Calculated properties

crystal	method	field at which holes ionise 10⁴ times per cm [MV/cm]
1-micrometre layer of Ga4AsP3 containing 1 × 10¹⁵ dopant atoms per cubic centimetre	PBE bands matched to HSE06, with golden-rule ionisation and PBE phonon scattering in an energy-diffusion equation	0.443